With r2SCAN, we obtain for Co3AgCu2 (Cm) a density of electronic states g(E) within roughly 0.4 eV on either side of the Fermi level of 0.666 states/eV per atom, a spin polarization around the Fermi energy of -59.55 % and a largest atomic spin magnetic moment of 1.999 μ_B.

With PET-OMat-S (machine-learned potential), we obtain for the Zr4VN4 (110) surface (I4/m) (9.8 Å film) a surface energy of 2.2 J m⁻².

Calculations on the OsGa2 (001) surface (Fddd) (8.7 Å film) with LAK (remark: doubtful: it includes the strain energy of another functional's geometry) yield a surface energy of 1.6 J m⁻².

Calculations on the ZrCu3 (10-10) surface (P63/mmc) (9.7 Å film) with PBEsol yield a surface energy of 1.6 J m⁻².